DFT results

Within DFT (r2SCAN), rhombohedral MgCu₂Zn₄(0001) (space group R3̄m) (12.4 Å film) is found to have a surface energy per unit area of 1.14 J/m². monoclinic K₂Sn₃Te₅(100) (space group C2/m) (13.6 Å film) was studied in SevenNet-l3i5+D3(BJ) (machine-learned potential), where its surface energy per unit area equals 0.25 J/m². orthorhombic In₄AlPSb₄(010) (space group Imm2) (11.2 Å film) was studied in DFT (PBEsol), where its surface energy per unit area equals 0.48 J/m². Within DFT (r2SCAN), rhombohedral SrIr₂CuGa₄(112̄0) (space group R3̄m) (8.5 Å film) is found to have a surface energy per unit area of 1.05 J/m². Within WC, orthorhombic Y₂CuTe(010) (space group Cmcm) (11.2 Å film) (remark: doubtful: it includes the strain energy of another functional's geometry) is found to have a surface energy per unit area of 0.37 J/m². Within DFT (r2SCAN), trigonal CuPd₆AuSn₄(101̄0) (space group P3̄m1) (7.8 Å film) is found to have a surface energy per unit area of 1.04 J/m². The (010) surface of HfNb3CN2 (space group Imm2) (11.1 Å film) was studied in MACE-MPA-0 (machine-learned potential), where its surface energy per unit area equals 1.61 J/m². Within DFT (PBEsol), the (110) surface of Mn5FeCo4 (space group P4/mmm) (5.9 Å film) (remark: doubtful) is found to have a surface energy per unit area of 2.79 J/m².